{"compound": "AlGaIn₂S₃Se", "system": "nanosheet", "method": "LDA", "remark": "doubtful: it includes the strain energy of another functional's geometry", "alloy formation energy referenced to the corresponding In₂Ga₂S₃Se and In₂Al₂S₃Se sheets [meV atom⁻¹]": 0.931}
{"compound": "In4AlGa3S6Se2", "system": "sheet", "method": "LDA", "remark": "doubtful: it includes the strain energy of another functional's geometry", "alloy formation energy referenced to the corresponding In₂Ga₂S₃Se and In₂Al₂S₃Se sheets [meV atom⁻¹]": -3.047}